Computed values

formula; case; theory; remark; isotropic HFCC of ²⁹Si [MHz]; anisotropic ²⁹Si hyperfine constant b (A∥ = a + 2b) [MHz]
4H-SiC; antisite carbon on the silicon sublattice adjacent to chlorine incorporated on the carbon sublattice, 4H polytype, charge +2, spin 1/2, on the hexagonal site of Si and the quasi-cubic site of C, about Cs symmetry, nucleus: Si with 4 C at 1.87 to 1.92 Å, 2.8 Å from the atom with the most spin, mean of 2 alike; HSE; the isotropic part lacks core polarization; -18.3; -1.62
Si-I; substitutional gold dopant adjacent to a substitutional tellurium dopant, charge +1, spin 1, about C3v symmetry, nucleus: Si with 4 Si at 2.34 to 2.36 Å, 5.79 Å from the atom with the most spin, mean of 3 alike; DD-PBE0 on HSE06 geometries; "the ground state is unsure; the isotropic part lacks core polarization"; -5.43; -1.52